When a free-standing brookite TiO2(100) slab with 6 cation layers (1 O replaced with 1 NH per face per 28 Å² surface unit cell, indices based on a 9.2 × 5.4 × 5.1 Å unit cell) is calculated with HSE06 on r²SCAN+rVV10 geometries (remark: not checked against measurements; sensitive to the arrangement of H; the k-mesh can miss a band edge), the bulk-referenced electron affinity (average of the two surfaces) is 3.84 eV. We ran PBEsol on r²SCAN+rVV10 geometries on a short-circuited TaN(111)/Hf0.5Zr0.5O2(001)/TaN(111) capacitor with a polar Pca2_1 film and Ta-terminated electrodes (8-cation-layer ordered-alloy film, NaCl-type TaN coherently strained to it, single domain, atomically abrupt interfaces, cubic fluorite as the polarization reference) (remark: the same calculation in HSE06 missed its lab check; an electrode reconstructed) and found that its Φn (P pointing away from the interface) is 0.89 eV, its electron barrier Φe at the interface with positive bound polarization charge is 1.46 eV, its p-type SBH (polarization away from the interface) is 3.17 eV and its hole Schottky barrier height with polarization pointing toward the interface is 2.60 eV. When the gas-phase ion-pair formation e⁻ + YCp3 → YCp2⁺ + Cp⁻ + e⁻ is calculated with PBE0-D3(BJ)//ωB97X-D3(BJ) (remark: not checked against measurements), the thermodynamic threshold (T = 0 K) is 6.93 eV. When a vacancy on the Si sublattice in zircon (ZrSiO4) (charge -1, spin 1/2, about C1 symmetry, nucleus: O with 1 Si at 1.63 Å and 2 Zr at 2.17 to 2.23 Å, 2.67 Å from the atom with the most spin) is calculated with r²SCAN on HSE06 geometries (remark: the state is in doubt; in a test radical the isotropic part was over 25% off the all-electron value), the ¹⁷O hyperfine coupling (Axx + Ayy + Azz)/3 is -8.31 MHz and the b(¹⁷O) in A∥ = a + 2b is -3.84 MHz.